Q: What does r2SCAN meta-GGA give for GaSc5N6 in Amm2 (-0.5% biaxial strain in the (001) plane)?
A: The volume is 13.0 Å³/atom.

Q: What does PET-OMat-S (machine-learned potential) give for ordered Mg₀.₂₅Cd₀.₇₅Te in Cm ((010) plane strained biaxially by +1.2%)?
A: The volume is 36.3 Å³/atom.